Calculated properties

- gas-phase reaction GeEtCl3 → GeCl3 + Et: a collision-limit estimate on ωB97M(2)//PBE0-D3(BJ) (remark: not checked against measurements) log10(k∞,max/s⁻¹) at 200 °C -16.5, log10(k∞,max/s⁻¹) at 300 °C -10.2, log10(k∞,max/s⁻¹) at 400 °C -5.7
- gas-phase reaction SnCl3(dmae) → SnCl3 + dmae, dmae: 2-dimethylaminoethoxo: a collision-limit estimate on PBE0-D3(BJ) (remark: not checked against measurements) log10(k∞,max/s⁻¹) at 200 °C -15.6, log10(k∞,max/s⁻¹) at 300 °C -9.3, log10(k∞,max/s⁻¹) at 400 °C -4.8
- gas-phase reaction [Ti(CF3)4]2 → 2 Ti(CF3)4: a collision-limit estimate on ωB97M-V//PBE0-D3(BJ) (remark: not checked against measurements; the functionals disagree widely; a species has a lower, rearranged form) log10(k∞,max/s⁻¹) at 200 °C 0.9, log10(k∞,max/s⁻¹) at 300 °C 4.6, log10(k∞,max/s⁻¹) at 400 °C 7.1
- gas-phase reaction Lu(NH2)3 → Lu(NH2)2 + NH2: a collision-limit estimate on r²SCAN-D4//PBE0-D3(BJ) (remark: not checked against measurements) log10(k∞,max/s⁻¹) at 200 °C -23.9, log10(k∞,max/s⁻¹) at 300 °C -16.5, log10(k∞,max/s⁻¹) at 400 °C -11.3
- gas-phase reaction [In(NH2)3]2 → 2 In(NH2)3: a collision-limit estimate on CCSD(T)//PBE0-D3(BJ) (remark: not checked against measurements) log10(k∞,max/s⁻¹) at 200 °C -2.9, log10(k∞,max/s⁻¹) at 300 °C 1.0, log10(k∞,max/s⁻¹) at 400 °C 3.7
- the gas-phase reaction [GaCl2(NH2)]2 → 2 GaCl2(NH2): a collision-limit estimate on r²SCAN-D4//PBE0-D3(BJ) (remark: not checked against measurements) log10(k∞,max/s⁻¹) at 200 °C -4.4, log10(k∞,max/s⁻¹) at 300 °C 0.1, log10(k∞,max/s⁻¹) at 400 °C 3.2
- gas-phase reaction InMe2(CH2tBu) → InMe2 + CH2tBu: a collision-limit estimate on CCSD(T)//PBE0-D3(BJ) (remark: not checked against measurements) log10(k∞,max/s⁻¹) at 200 °C -8.7, log10(k∞,max/s⁻¹) at 300 °C -3.7, log10(k∞,max/s⁻¹) at 400 °C -0.1
- gas-phase reaction Fe(C2H4)(CO)4 → Fe(C2H4)(CO)3 + CO: a collision-limit estimate on CCSD(T)//PBE0-D3(BJ) (remark: not checked against measurements; a ground state's spin is unsure; a large T1 diagnostic) log10(k∞,max/s⁻¹) at 200 °C 1.1, log10(k∞,max/s⁻¹) at 300 °C 4.4, log10(k∞,max/s⁻¹) at 400 °C 6.7
- the gas-phase reaction [La(SiH3)3]2 → 2 La(SiH3)3: a collision-limit estimate on ωB97M(2)//PBE0-D3(BJ) (remark: not checked against measurements; a species has a lower, rearranged form) log10(k∞,max/s⁻¹) at 200 °C -14.2, log10(k∞,max/s⁻¹) at 300 °C -7.5, log10(k∞,max/s⁻¹) at 400 °C -2.8
- gas-phase reaction AlBr3(C2H4) → AlBr3 + C2H4: a collision-limit estimate on ωB97M-V//PBE0-D3(BJ) (remark: not checked against measurements) log10(k∞,max/s⁻¹) at 200 °C 11.3, log10(k∞,max/s⁻¹) at 300 °C 12.3, log10(k∞,max/s⁻¹) at 400 °C 13.0
- gas-phase reaction SiF3(NiPr2) → SiF3 + NiPr2: a collision-limit estimate on ωB97M-V//PBE0-D3(BJ) (remark: not checked against measurements) log10(k∞,max/s⁻¹) at 200 °C -29.3, log10(k∞,max/s⁻¹) at 300 °C -20.7, log10(k∞,max/s⁻¹) at 400 °C -14.7
- gas-phase reaction MoCl3(OiPr)2 → MoCl2(OiPr)2 + Cl: a collision-limit estimate on PBE0-D3(BJ) (remark: not checked against measurements) log10(k∞,max/s⁻¹) at 200 °C -13.0, log10(k∞,max/s⁻¹) at 300 °C -7.8, log10(k∞,max/s⁻¹) at 400 °C -4.1
- gas-phase reaction Y(tBu)Cl2 → YCl2 + tBu: a collision-limit estimate on ωB97M(2)//PBE0-D3(BJ) (remark: not checked against measurements) log10(k∞,max/s⁻¹) at 200 °C -7.5, log10(k∞,max/s⁻¹) at 300 °C -2.8, log10(k∞,max/s⁻¹) at 400 °C 0.5
- gas-phase reaction [AlMe2Br]2 → 2 AlMe2Br: a collision-limit estimate on CCSD(T)//PBE0-D3(BJ) (remark: not checked against measurements) log10(k∞,max/s⁻¹) at 200 °C 5.9, log10(k∞,max/s⁻¹) at 300 °C 8.2, log10(k∞,max/s⁻¹) at 400 °C 9.7
- gas-phase reaction ZnCl(OPh) → ZnCl + OPh: a collision-limit estimate on CCSD(T)//PBE0-D3(BJ) (remark: not checked against measurements) log10(k∞,max/s⁻¹) at 200 °C -15.0, log10(k∞,max/s⁻¹) at 300 °C -9.2, log10(k∞,max/s⁻¹) at 400 °C -5.1
- gas-phase reaction Mg(acac)2(NCMe) → Mg(acac)2 + MeCN, NCMe: acetonitrile, acac: acetylacetonato: a collision-limit estimate on r²SCAN-D4//PBE0-D3(BJ) (remark: not checked against measurements) log10(k∞,max/s⁻¹) at 200 °C 12.7
- gas-phase reaction Si(NCO)(NMe2)3 → Si(NMe2)3 + NCO: a collision-limit estimate on ωB97M-V//PBE0-D3(BJ) (remark: not checked against measurements) log10(k∞,max/s⁻¹) at 200 °C -40.0, log10(k∞,max/s⁻¹) at 300 °C -29.6, log10(k∞,max/s⁻¹) at 400 °C -22.3
- the gas-phase reaction Al(dmp)3 → Al(dmp)2 + dmp, dmp: 3-dimethylaminopropyl: a collision-limit estimate on ωB97M(2)//PBE0-D3(BJ) (remark: not checked against measurements) log10(k∞,max/s⁻¹) at 200 °C -15.9, log10(k∞,max/s⁻¹) at 300 °C -9.3, log10(k∞,max/s⁻¹) at 400 °C -4.6
- gas-phase reaction ZrCpH3 → ZrCpH2 + H: a collision-limit estimate on r²SCAN-D4//PBE0-D3(BJ) (remark: not checked against measurements) log10(k∞,max/s⁻¹) at 200 °C -16.5, log10(k∞,max/s⁻¹) at 300 °C -10.7, log10(k∞,max/s⁻¹) at 400 °C -6.7
- the gas-phase reaction PbBr → Pb + Br: a collision-limit estimate on ωB97M(2)//PBE0-D3(BJ) (remark: not checked against measurements; spin-orbit coupling is treated only roughly) log10(k∞,max/s⁻¹) at 200 °C -14.9, log10(k∞,max/s⁻¹) at 300 °C -10.0, log10(k∞,max/s⁻¹) at 400 °C -6.4
- the gas-phase reaction Si(NMe2)3(acac) → Si(NMe2)3 + acac, acac: acetylacetonato: a collision-limit estimate on ωB97M(2)//PBE0-D3(BJ) (remark: not checked against measurements) log10(k∞,max/s⁻¹) at 200 °C -26.1, log10(k∞,max/s⁻¹) at 300 °C -17.9, log10(k∞,max/s⁻¹) at 400 °C -12.1
- gas-phase reaction YCp2(OSiMe3) → YCp2 + OSiMe3: a collision-limit estimate on ωB97M-V//PBE0-D3(BJ) (remark: not checked against measurements) log10(k∞,max/s⁻¹) at 200 °C -42.8, log10(k∞,max/s⁻¹) at 300 °C -31.9, log10(k∞,max/s⁻¹) at 400 °C -24.2
- gas-phase reaction Pd(hfac)2 → Pd(hfac) + hfac, hfac: hexafluoroacetylacetonato: a collision-limit estimate on ωB97M(2)//PBE0-D3(BJ) (remark: not checked against measurements; the functionals disagree widely) log10(k∞,max/s⁻¹) at 200 °C -16.9, log10(k∞,max/s⁻¹) at 300 °C -9.9, log10(k∞,max/s⁻¹) at 400 °C -5.1
- gas-phase reaction SiH3(NEt2) → SiH2(NEt2) + H: a collision-limit estimate on ωB97M-V//PBE0-D3(BJ) (remark: not checked against measurements) log10(k∞,max/s⁻¹) at 200 °C -24.5, log10(k∞,max/s⁻¹) at 300 °C -17.3, log10(k∞,max/s⁻¹) at 400 °C -12.2